Computed values

DFT-HSE06 gives K2HgTe in Fm-3m a ΔEf of -0.84 eV atom⁻¹.
vdW-DF2 predicts that Hf2CSn in R-3m has a ΔEf of -0.59 eV atom⁻¹.
DFT-r2SCAN gives rhombohedral ordered Sr0.25Ca0.75S in R-3m a ΔEf of -2.47 eV atom⁻¹.
DFT-HSE06 gives tetragonal CaMgBi in I4/mmm a ΔEf of -0.69 eV atom⁻¹.
r²SCAN+rVV10 predicts that monoclinic ordered MoGe0.5Si1.5 in C2 (remark: doubtful: it includes the strain energy of another functional's geometry) has a ΔEf of -0.28 eV atom⁻¹.
PET-OMAD-S (machine-learned potential) gives cubic HfAuAl in F-43m a ΔEf of -0.54 eV atom⁻¹.
DFT-r2SCAN predicts that In5AlP4As2 in P3m1 has a ΔEf of -0.24 eV atom⁻¹.
vdW-DF-cx predicts that monoclinic Ti3NbCo4Ni2Al2 in Cm (remark: doubtful: it includes the strain energy of another functional's geometry) has a ΔEf of -0.43 eV atom⁻¹.
OFR2 gives tetragonal NbAu2 in I4/mmm a ΔEf of -0.16 eV atom⁻¹.
DFT-r2SCAN gives hexagonal ZrAgAl in P-6m2 a ΔEf of -0.33 eV atom⁻¹.
DFT (LDA) predicts that trigonal MgCd4ZnS6 in P3m1 (remark: doubtful: it includes the strain energy of another functional's geometry) has a ΔEf of -0.83 eV atom⁻¹.
DFT-PBEsol gives tetragonal Ti4C3 in I4/mmm a ΔEf of -0.83 eV atom⁻¹.